formula; symmetry; system; functional; remark; result; measured
InBiO2; P63/mmc; -3.6% biaxial strain in (11-20), no Poisson relaxation; DFT-HSE06; -; min. optical phonon freq. at Γ (imag. as negative) 20.87 cm-1; -
PoAlGaS4; I-4; -; r²SCAN+D4; -; "min. optical phonon freq. at Γ (imag. as negative) 99.43 cm-1; mean electronic dielectric constant ε_∞ 6.441; polarization-averaged long-wavelength refractive index 2.538; birefringence n_∥ − n_⊥ relative to the optic axis -0.404"; -
CoNiAgIr; Pmm2; +1% strain applied along the [010] axis; SevenNet-l3i5 (machine-learned potential); -; min. optical phonon freq. at Γ (imag. as negative) 66.42 cm-1; -
HfZrTi2Ni4Ge4; Pm; -; PET-MAD-S 1.6 (machine-learned potential); -; min. optical phonon freq. at Γ (imag. as negative) 108.6 cm-1; -
TlOCl; Pmmn; -; r²SCAN+D3(BJ); -; "min. optical phonon freq. at Γ (imag. as negative) 56.70 cm-1; average κ_L at room temperature 3.578 W m-1 K-1; average lattice thermal conductivity of the isotopically pure crystal at room temperature 3.593 W m-1 K-1"; -
KInSi; P-6m2; -; DFT-PBEsol; -; min. optical phonon freq. at Γ (imag. as negative) 74.13 cm-1; -
KB3S5; P1; uniaxial strain ∥ [010]: +2.4%, transverse dimensions constant; DFT-r2SCAN; -; min. optical phonon freq. at Γ (imag. as negative) 67.44 cm-1; -
YRuIrGa2; I-4m2; -; PET-OMat-S (machine-learned potential); -; min. optical phonon freq. at Γ (imag. as negative) 83.22 cm-1; -
Ti3VIn2; P4/mmm; 10 GPa; DFT-HSE06; -; min. optical phonon freq. at Γ (imag. as negative) 98.16 cm-1; -
Cu2SnTe3; Imm2; biaxially strained by +2% in the (010) plane; PET-OMAD-S (machine-learned potential); -; min. optical phonon freq. at Γ (imag. as negative) 41.58 cm-1; -
ScInAuAl; Pmmm; -; PET-MAD-S 1.6 (machine-learned potential); -; min. optical phonon freq. at Γ (imag. as negative) 50.70 cm-1; -
Hf3Ru2Pt; P4/mmm; -; DFT-r2SCAN; -; min. optical phonon freq. at Γ (imag. as negative) 57.48 cm-1; -
KAg2SbSe3S; Cm; -; DFT-PBEsol; -; min. optical phonon freq. at Γ (imag. as negative) 28.70 cm-1; -
Ta2CrIr; P4/mmm; -; DFT-PBEsol; -; min. optical phonon freq. at Γ (imag. as negative) 109.4 cm-1; -
Mg3STe2; P-3m1; -; DFT-r2SCAN; -; min. optical phonon freq. at Γ (imag. as negative) 66.83 cm-1; -
magnesite (MgCO3); -; biaxially strained by +0.75% in the (0001) plane; DFT-PBEsol; -; "min. optical phonon freq. at Γ (imag. as negative) 212.4 cm-1; average κ_L at room temperature 15.12 W m-1 K-1; lattice thermal conductivity κ_⊥ (normal to c) at room temperature 15.33 W m-1 K-1; c-axis lattice thermal conductivity at room temperature 14.70 W m-1 K-1; average lattice thermal conductivity of the isotopically pure crystal at room temperature 15.48 W m-1 K-1"; unstrained MgCO3 (magnesite, R-3c): thermal conductivity = 5.83 W/(m K) (polycrystal, 298 K, average over crystal orientations), thermal conductivity = 5.82 W/(m K) (298 K, natural), thermal conductivity = 5.83 W/(m K)
B4N2AsP; Pm; -; HSE12s; -; min. optical phonon freq. at Γ (imag. as negative) 175.5 cm-1; -
GeSi7; Cm; -2.4% biaxial strain in the (001) plane; PET-OMAD-S (machine-learned potential); -; min. optical phonon freq. at Γ (imag. as negative) 75.26 cm-1; -
FrYTe2; P63/mmc; -; PET-MAD-S 1.6 (machine-learned potential); -; min. optical phonon freq. at Γ (imag. as negative) 24.32 cm-1; -
palmierite-type Sr3V2O8; -; -; DFT-r2SCAN; -; "min. optical phonon freq. at Γ (imag. as negative) -68.54 cm-1; mean electronic dielectric constant ε_∞ 3.590; polarization-averaged long-wavelength refractive index 1.895; birefringence n_∥ − n_⊥ relative to the optic axis 0.012"; -
Mg2Sc2Ni; I4/mmm; biaxially strained by +1% in the (001) plane; DFT-r2SCAN; -; min. optical phonon freq. at Γ (imag. as negative) 116.6 cm-1; -
ordered Ga0.5Al0.5N; R-3m; 6 GPa; PET-OMAD-S (machine-learned potential); -; "min. optical phonon freq. at Γ (imag. as negative) 143.7 cm-1; average κ_L at room temperature 16.14 W m-1 K-1; lattice thermal conductivity κ_⊥ (normal to c) at room temperature 17.75 W m-1 K-1; c-axis lattice thermal conductivity at room temperature 12.94 W m-1 K-1; average lattice thermal conductivity of the isotopically pure crystal at room temperature 16.24 W m-1 K-1"; -
KAuH2; R-3m; -; DFT-PBEsol; -; "min. optical phonon freq. at Γ (imag. as negative) 87.74 cm-1; mean electronic dielectric constant ε_∞ 3.278; polarization-averaged long-wavelength refractive index 1.810; birefringence n_∥ − n_⊥ relative to the optic axis 0.045"; -
HfZrSbN; P-6m2; -; DFT-PBEsol; -; "min. optical phonon freq. at Γ (imag. as negative) 74.16 cm-1; ab-plane electron-phonon resistivity at room temperature 25.89 uOhm cm; c-axis electron-phonon resistivity at room temperature 22.65 uOhm cm; electron-phonon interaction constant lambda 0.449; mean free path of electrons at room temperature 6.856 nm"; -
Zr2CoRh; P4/mmm; -; DFT-HSE06; -; min. optical phonon freq. at Γ (imag. as negative) 106.5 cm-1; -
SrNb2O6; C2/m; -; DFT-PBEsol; -; "min. optical phonon freq. at Γ (imag. as negative) 107.6 cm-1; mean electronic dielectric constant ε_∞ 4.170; average κ_L at room temperature 5.469 W m-1 K-1; average lattice thermal conductivity of the isotopically pure crystal at room temperature 5.477 W m-1 K-1; polarization-averaged long-wavelength refractive index 2.042"; -
Pb3Ge5; Amm2; +2.25% biaxial strain in (010), no Poisson relaxation; PET-OMat-S (machine-learned potential); doubtful: it relaxed to a cell whose proportions differ from the given one's by over 8%; min. optical phonon freq. at Γ (imag. as negative) 20.98 cm-1; -
Zr2CO; Pmma; -; SevenNet-0 (machine-learned potential); -; min. optical phonon freq. at Γ (imag. as negative) 118.7 cm-1; -
InGa3PAs3; R3m; +2% strain applied along the [1-100] axis; DFT-PBEsol; -; min. optical phonon freq. at Γ (imag. as negative) 40.42 cm-1; -
Zr3Pt2; P-3m1; -; PET-MAD-S 1.6 (machine-learned potential); doubtful: it relaxed to a cell whose proportions differ from the given one's by over 8%; min. optical phonon freq. at Γ (imag. as negative) 74.07 cm-1; -
HfTiCu; I4mm; -1.5% strain applied along the [100] axis; PET-OMat-S (machine-learned potential); -; min. optical phonon freq. at Γ (imag. as negative) 133.8 cm-1; -
SrCaRh2Zn; Imm2; -; DFT-PBEsol; -; min. optical phonon freq. at Γ (imag. as negative) 73.98 cm-1; -